Relaxed structures from a DFT study of Ta at the Σ27 (115)[1-10] symmetric tilt grain boundary in fcc Cu

They can include metastable forms and reference structures, such as a clean host or a free molecule. Learned potentials proposed many of the starting structures, and made any amorphous part.

A slab (Cu215Ta), relaxed in r2SCAN with the first 30 atoms held:
216
Lattice="7.5851 0 0 0 13.1378 0 0 0 37.52" pbc="T T F"
Cu 1.266 6.223 17.369
Cu 3.794 6.223 17.369
Cu 6.323 6.223 17.369
Cu 1.266 12.188 17.697
Cu 3.794 12.188 17.697
Cu 6.323 12.188 17.697
Cu 0.002 4.132 17.846
Cu 2.53 4.132 17.846
Cu 5.058 4.132 17.846
Cu 1.266 9.626 17.923
Cu 3.794 9.626 17.923
Cu 6.323 9.626 17.923
Cu 0.002 1.092 18.563
Cu 2.53 1.092 18.563
Cu 5.058 1.092 18.563
Cu 0.002 7.661 18.952
Cu 2.53 7.661 18.952
Cu 5.058 7.661 18.952
Cu 1.266 3.057 19.593
Cu 3.794 3.057 19.593
Cu 6.323 3.057 19.593
Cu 0.002 10.701 19.669
Cu 2.53 10.701 19.669
Cu 5.058 10.701 19.669
Cu 1.266 5.619 19.819
Cu 3.794 5.619 19.819
Cu 6.323 5.619 19.819
Cu 1.266 12.792 20.146
Cu 3.794 12.792 20.146
Cu 6.323 12.792 20.146
Cu 2.513 5.334 6.496
Cu 5.041 5.334 6.495
Cu 7.57 5.334 6.496
Cu 1.252 9.743 7.046
Cu 3.781 9.743 7.046
Cu 6.309 9.743 7.046
Cu 2.515 2.805 7.161
Cu 5.044 2.805 7.161
Cu 7.572 2.805 7.161
Cu 1.256 0.557 7.466
Cu 3.784 0.557 7.466
Cu 6.313 0.557 7.466
Cu 1.251 7.218 7.538
Cu 3.779 7.218 7.537
Cu 6.307 7.218 7.538
Cu 2.516 11.549 8.201
Cu 5.044 11.55 8.201
Cu 7.572 11.55 8.201
Cu 1.25 4.641 8.419
Cu 3.778 4.642 8.419
Cu 6.306 4.642 8.419
Cu 2.517 8.921 8.934
Cu 5.045 8.921 8.934
Cu 7.574 8.921 8.934
Cu 1.249 2.259 9.215
Cu 3.778 2.26 9.215
Cu 6.306 2.26 9.216
Cu 2.516 6.472 9.624
Cu 5.044 6.473 9.625
Cu 7.573 6.473 9.624
Cu 1.251 13.011 9.819
Cu 3.78 13.011 9.818
Cu 6.308 13.012 9.818
Cu 1.257 10.632 10.334
Cu 3.785 10.632 10.333
Cu 6.314 10.632 10.333
Cu 2.516 3.998 10.491
Cu 5.045 3.999 10.492
Cu 7.573 3.999 10.491
Cu 1.256 8.223 10.973
Cu 3.784 8.223 10.973
Cu 6.313 8.223 10.973
Cu 2.518 1.516 11.254
Cu 5.046 1.516 11.255
Cu 7.575 1.516 11.254
Cu 1.258 5.773 11.68
Cu 3.787 5.774 11.681
Cu 6.315 5.774 11.68
Cu 2.522 12.273 11.888
Cu 5.05 12.273 11.888
Cu 7.578 12.273 11.888
Cu 2.527 9.913 12.443
Cu 5.055 9.912 12.442
Cu 7.583 9.913 12.442
Cu 1.26 3.221 12.522
Cu 3.788 3.221 12.522
Cu 6.316 3.221 12.522
Cu -0.001 7.495 12.996
Cu 2.527 7.494 12.996
Cu 5.056 7.494 12.995
Cu 1.258 0.788 13.367
Cu 3.786 0.787 13.369
Cu 6.314 0.787 13.369
Cu 0.001 4.984 13.67
Cu 2.529 4.984 13.67
Cu 5.058 4.984 13.671
Cu 1.263 11.582 14.01
Cu 3.792 11.582 14.013
Cu 6.319 11.582 14.013
Cu 1.267 9.148 14.481
Cu 3.795 9.147 14.482
Cu 6.324 9.147 14.482
Cu 2.527 2.526 14.599
Cu 5.055 2.526 14.6
Cu 7.583 2.526 14.599
Cu 1.269 6.677 14.954
Cu 3.798 6.678 14.953
Cu 6.326 6.678 14.953
Cu 2.524 0.129 15.625
Cu 5.052 0.13 15.628
Cu 7.581 0.129 15.625
Cu 1.266 4.362 15.723
Cu 3.794 4.364 15.724
Cu 6.323 4.364 15.724
Cu 0.001 10.745 16.03
Cu 2.529 10.745 16.03
Cu 5.058 10.744 16.032
Cu 0.007 8.187 16.425
Cu 2.534 8.187 16.425
Cu 5.063 8.187 16.425
Cu 1.263 2.099 16.735
Cu 3.791 2.1 16.737
Cu 6.32 2.101 16.737
Cu 1.263 8.67 20.781
Cu 3.788 8.667 20.778
Cu 6.322 8.668 20.777
Cu 0.007 1.616 21.091
Cu 2.534 1.616 21.091
Cu 5.063 1.617 21.09
Cu 0.002 4.176 21.486
Cu 2.528 4.176 21.486
Cu 5.058 4.177 21.485
Cu 1.266 10.931 21.791
Cu 3.795 10.933 21.792
Cu 6.321 10.933 21.791
Cu 2.523 6.7 21.891
Cu 5.052 6.698 21.89
Cu 7.581 6.699 21.892
Cu 1.269 0.106 22.566
Cu 3.799 0.108 22.562
Cu 6.326 0.108 22.562
Cu 2.527 9.096 22.919
Cu 5.054 9.09 22.903
Cu 7.582 9.096 22.919
Cu 1.267 2.575 23.034
Cu 3.794 2.579 23.031
Cu 6.324 2.579 23.031
Cu 1.262 5.01 23.507
Cu 3.787 5.019 23.501
Cu 6.321 5.02 23.501
Cu -0.001 11.55 23.848
Cu 2.529 11.551 23.847
Cu 5.057 11.552 23.846
Cu 1.257 7.357 24.147
Cu 3.788 7.361 24.154
Cu 6.31 7.361 24.153
Cu 2.527 0.921 24.523
Cu 5.055 0.927 24.518
Cu 7.584 0.922 24.523
Cu 1.259 9.785 24.998
Cu 3.797 9.784 24.989
Cu 6.305 9.782 24.988
Cu 2.527 3.344 25.071
Cu 7.581 3.344 25.07
Cu 5.054 3.359 25.056
Cu 2.52 5.707 25.627
Cu 5.048 5.71 25.632
Cu 7.575 5.706 25.625
Cu 3.792 12.338 25.835
Cu 6.312 12.339 25.835
Cu 1.259 12.328 25.851
Cu 2.519 8.082 26.274
Cu 5.045 8.092 26.288
Cu 7.572 8.08 26.273
Cu 1.257 1.653 26.539
Cu 3.797 1.67 26.532
Cu 6.302 1.67 26.533
Cu 2.54 10.547 27.025
Cu 7.552 10.547 27.026
Cu 5.047 10.565 27.052
Cu 1.255 4.048 27.172
Cu 3.783 4.062 27.179
Cu 6.311 4.063 27.178
Cu 1.25 6.412 27.692
Cu 3.775 6.441 27.705
Cu 6.31 6.442 27.705
Cu 5.047 13.041 27.895
Cu 2.544 13.078 27.884
Cu 7.55 13.078 27.886
Cu 1.249 8.785 28.322
Cu 3.776 8.823 28.345
Cu 6.309 8.824 28.345
Cu 5.046 2.342 28.591
Cu 2.514 2.359 28.591
Cu 7.577 2.36 28.592
Ta 1.253 11.243 29.221
Cu 3.802 11.215 29.159
Cu 6.287 11.219 29.16
Cu 5.044 4.947 29.302
Cu 2.521 4.963 29.315
Cu 7.565 4.964 29.317
Cu 3.782 0.634 30.001
Cu 6.305 0.634 30.002
Cu 1.251 0.673 30.034
Cu 1.255 7.077 30.059
Cu 3.799 7.08 30.069
Cu 6.297 7.082 30.068
Cu 2.522 9.322 30.445
Cu 5.043 9.339 30.403
Cu 7.562 9.323 30.447
Cu 1.252 3.197 30.493
Cu 3.782 3.152 30.487
Cu 6.308 3.152 30.488
Cu 5.043 11.9 31.086
Cu 2.535 11.95 31.229
Cu 7.553 11.952 31.228

A slab (Cu215Ta), relaxed in r2SCAN with the first 30 atoms held:
216
Lattice="7.5851 0 0 0 13.1378 0 0 0 37.52" pbc="T T F"
Cu 1.266 6.223 17.369
Cu 3.794 6.223 17.369
Cu 6.323 6.223 17.369
Cu 1.266 12.188 17.697
Cu 3.794 12.188 17.697
Cu 6.323 12.188 17.697
Cu 0.002 4.132 17.846
Cu 2.53 4.132 17.846
Cu 5.058 4.132 17.846
Cu 1.266 9.626 17.923
Cu 3.794 9.626 17.923
Cu 6.323 9.626 17.923
Cu 0.002 1.092 18.563
Cu 2.53 1.092 18.563
Cu 5.058 1.092 18.563
Cu 0.002 7.661 18.952
Cu 2.53 7.661 18.952
Cu 5.058 7.661 18.952
Cu 1.266 3.057 19.593
Cu 3.794 3.057 19.593
Cu 6.323 3.057 19.593
Cu 0.002 10.701 19.669
Cu 2.53 10.701 19.669
Cu 5.058 10.701 19.669
Cu 1.266 5.619 19.819
Cu 3.794 5.619 19.819
Cu 6.323 5.619 19.819
Cu 1.266 12.792 20.146
Cu 3.794 12.792 20.146
Cu 6.323 12.792 20.146
Cu 2.512 5.335 6.496
Cu 5.04 5.335 6.496
Cu 7.569 5.335 6.496
Cu 1.251 9.743 7.047
Cu 3.779 9.744 7.047
Cu 6.308 9.743 7.047
Cu 2.514 2.806 7.162
Cu 5.043 2.806 7.162
Cu 7.571 2.806 7.162
Cu 1.255 0.558 7.466
Cu 3.783 0.558 7.466
Cu 6.312 0.558 7.467
Cu 1.249 7.218 7.538
Cu 3.778 7.219 7.537
Cu 6.306 7.218 7.538
Cu 2.514 11.551 8.202
Cu 5.043 11.551 8.202
Cu 7.571 11.551 8.202
Cu 1.249 4.643 8.419
Cu 3.777 4.643 8.419
Cu 6.305 4.643 8.419
Cu 2.516 8.921 8.934
Cu 5.044 8.922 8.934
Cu 7.573 8.921 8.935
Cu 1.248 2.261 9.216
Cu 3.776 2.261 9.215
Cu 6.305 2.261 9.216
Cu 2.515 6.474 9.624
Cu 5.043 6.474 9.624
Cu 7.572 6.473 9.625
Cu 1.25 13.013 9.818
Cu 3.778 13.013 9.818
Cu 6.307 13.012 9.819
Cu 1.256 10.633 10.334
Cu 3.784 10.633 10.334
Cu 6.312 10.633 10.334
Cu 2.515 4 10.492
Cu 5.044 4 10.492
Cu 7.572 4 10.491
Cu 1.256 8.223 10.974
Cu 3.784 8.224 10.974
Cu 6.312 8.223 10.974
Cu 2.517 1.517 11.254
Cu 5.045 1.517 11.254
Cu 7.574 1.517 11.255
Cu 1.258 5.774 11.681
Cu 3.786 5.775 11.681
Cu 6.314 5.774 11.681
Cu 2.521 12.274 11.888
Cu 5.049 12.274 11.888
Cu 7.577 12.274 11.888
Cu 2.526 9.914 12.443
Cu 5.054 9.914 12.443
Cu 7.582 9.913 12.441
Cu 1.258 3.222 12.522
Cu 3.787 3.222 12.522
Cu 6.316 3.222 12.522
Cu 2.527 7.495 12.996
Cu 5.055 7.495 12.996
Cu 7.584 7.495 12.996
Cu 1.257 0.788 13.369
Cu 3.785 0.788 13.368
Cu 6.313 0.788 13.369
Cu 0 4.985 13.67
Cu 2.528 4.985 13.671
Cu 5.056 4.985 13.671
Cu 1.262 11.582 14.011
Cu 3.791 11.583 14.012
Cu 6.319 11.582 14.011
Cu 1.266 9.148 14.481
Cu 3.795 9.148 14.482
Cu 6.324 9.148 14.481
Cu 2.526 2.526 14.599
Cu 5.054 2.526 14.599
Cu 7.582 2.526 14.6
Cu 1.269 6.677 14.953
Cu 3.797 6.679 14.954
Cu 6.325 6.678 14.953
Cu 2.523 0.129 15.627
Cu 5.052 0.129 15.627
Cu 7.58 0.129 15.625
Cu 1.264 4.363 15.723
Cu 3.792 4.364 15.724
Cu 6.321 4.363 15.724
Cu 0.001 10.745 16.03
Cu 2.529 10.746 16.029
Cu 5.058 10.745 16.03
Cu 0.006 8.186 16.424
Cu 2.533 8.188 16.424
Cu 5.063 8.187 16.425
Cu 1.263 2.1 16.737
Cu 3.791 2.101 16.736
Cu 6.319 2.099 16.737
Cu 1.262 8.676 20.776
Cu 3.791 8.673 20.777
Cu 6.32 8.677 20.775
Cu 0.006 1.617 21.09
Cu 2.535 1.616 21.089
Cu 5.063 1.616 21.088
Cu 0.001 4.175 21.481
Cu 2.529 4.172 21.482
Cu 5.058 4.173 21.481
Cu 1.262 10.941 21.797
Cu 3.791 10.936 21.786
Cu 6.323 10.941 21.797
Cu 2.522 6.703 21.88
Cu 5.053 6.704 21.879
Cu 7.58 6.7 21.881
Cu 1.267 0.116 22.57
Cu 3.796 0.113 22.568
Cu 6.326 0.115 22.57
Cu 2.525 9.104 22.914
Cu 5.051 9.103 22.913
Cu 7.58 9.101 22.911
Cu 1.266 2.577 23.034
Cu 3.795 2.573 23.032
Cu 6.324 2.576 23.034
Cu 1.263 5.012 23.492
Cu 3.79 5.017 23.486
Cu 6.317 5.012 23.493
Cu 2.53 11.559 23.846
Cu 5.053 11.559 23.845
Cu 7.583 11.565 23.86
Cu 1.255 7.36 24.131
Cu 3.783 7.359 24.134
Cu 6.31 7.361 24.131
Cu 2.525 0.925 24.534
Cu 5.055 0.926 24.533
Cu 7.583 0.925 24.541
Cu 1.257 9.795 24.991
Cu 3.786 9.798 24.989
Cu 6.314 9.794 24.99
Cu 2.531 3.343 25.063
Cu 5.048 3.345 25.062
Cu 7.582 3.336 25.068
Cu 2.52 5.706 25.605
Cu 5.048 5.707 25.604
Cu 7.576 5.698 25.6
Cu 3.785 12.339 25.848
Cu 1.26 12.346 25.866
Cu 6.309 12.345 25.866
Cu 2.518 8.088 26.246
Cu 5.044 8.088 26.247
Cu 7.574 8.075 26.242
Cu 3.788 1.644 26.567
Cu 1.266 1.667 26.574
Cu 6.306 1.666 26.575
Cu 7.57 10.534 27.043
Cu 2.519 10.554 27.032
Cu 5.04 10.554 27.032
Cu 1.259 4.074 27.16
Cu 3.784 4.059 27.158
Cu 6.31 4.073 27.159
Cu 1.251 6.436 27.667
Cu 3.779 6.438 27.67
Cu 6.307 6.435 27.667
Cu 2.545 13.02 27.95
Cu 5.015 13.018 27.951
Ta 7.573 13.047 28.109
Cu 1.252 8.77 28.3
Cu 3.776 8.802 28.306
Cu 6.3 8.769 28.302
Cu 2.516 2.385 28.607
Cu 5.048 2.384 28.606
Cu 7.576 2.472 28.649
Cu 1.3 11.058 29.142
Cu 3.778 11.148 29.131
Cu 6.256 11.059 29.143
Cu 2.525 4.978 29.273
Cu 5.035 4.978 29.274
Cu 7.572 5.029 29.292
Cu 3.78 0.692 30.022
Cu 3.782 7.071 30.045
Cu 1.264 7.085 30.058
Cu 6.302 7.087 30.058
Cu 1.312 0.847 30.163
Cu 6.247 0.845 30.166
Cu 2.531 9.287 30.394
Cu 5.026 9.286 30.396
Cu 7.571 9.286 30.372
Cu 3.781 3.187 30.506
Cu 1.262 3.319 30.526
Cu 6.3 3.317 30.525
Cu 7.571 12.048 30.866
Cu 2.524 11.945 31.009
Cu 5.032 11.945 31.011
